Computed values

1. an extra He atom in amorphous Ti42Si8N50, in one cell, at the highest saddle of the easiest endless path, with nearby atoms Ti 1.96, N 2.17, N 2.25 Å away: DFT-r2SCAN (remark: a learned potential made the glass) AIM charge of He -0.07 e, estimated partial volume per He atom 4.2 Å3, largest single-atom displacement in the host matrix (species: Ti) 0.69 Å